InZn3, film, in (001) orientation,, thickness ~8 Å, Cd replacing the outermost In atoms; PBEsol; mean distance to the nearest neighbour: 2.572 Å; height between the outermost atoms: 6.578 Å; distance from a replaced site to the nearest atom of the rest of the film: 2.705 Å
(001)-oriented monoclinic Ni2PtCo2 surface (space group C2/m), 12.1 Å thick film; PBEsol+DMFT; largest lasting moment of a d shell in the paramagnet: 1.850 μB; largest instantaneous moment of a d shell: 1.968 μB
monoclinic TiZrSe4 (space group P2/m), Bi_{Ti}, substitution level 1/4; PET-OMAD-S (machine-learned potential) (remark: doubtful: it includes the strain energy of another functional's geometry); substitution energy: 3.00 eV
tetragonal AlAgRuTi (space group I-4m2), neutral Ru_{Ag}, cell size N_atoms = 36; r2SCAN; mean outward shift of the defect site's first shell of neighbours: -0.041 Å; largest shift of a host atom: 0.146 Å
BeZnTe2 (space group P-4m2), neutral H interstitial, 32-atom cell, from the pure elements; PBEsol; formation energy: 1.73 eV
Sn3Yb, film, in (111) orientation,, film thickness ~11 Å; MVS; work function: 3.85 eV
monoclinic AlLa2SrO (space group P2/m); SG4; density of states within about 0.4 eV of the Fermi level: 0.567 states/eV per atom
Ge2SnF8 (space group C2/m), sheet, 2 layers; r2SCAN+rVV10 (remark: doubtful); hole mass (harmonic mean over directions): 2.588 m_e
monoclinic In2Au2Ag2Ba3 (space group Cm); PBEsol; volume: 28.3 Å³ per atom
Cd3Zn2S2Te3 (space group R3m), (11-20) surface, 8.5 Å film; HSE06; surface energy: 0.15 J/m²
trigonal Zr3HfSTe7 (space group P3m1), Ti_{Hf}, substitution level 1/4; r2SCAN+D3(BJ)-ATM; density of states within about 0.4 eV of the Fermi level: 0.239 states/eV per atom
hcp Al (space group P63/mmc), Ge substituting for Al, 3.12% Ge; MS-B86bl; density of states within about 0.4 eV of the Fermi level: 0.404 states/eV per atom
orthorhombic Ag2TiHf (space group Cmm2); HSE06; density of states within about 0.4 eV of the Fermi level: 0.442 states/eV per atom
chalcopyrite CdGeAs2; HSE06; theoretical widest gap near the Fermi level: 0.455 eV; theoretical gap between filled and empty levels: 0.455 eV; vs experimental value: band gap = 0.53 eV (chalcopyrite, 298 K)
(100)-oriented monoclinic LuHOSe surface (space group P21/m), 15.2 Å thick film; optPBE-vdW; theoretical band gap: 2.27 eV
trigonal Zn5CdO6 (space group P31m), neutral Cd_{Zn} (site 1 of 2), relative to the pure elements, supercell of 36 atoms; r2SCAN; formation energy: 1.40 eV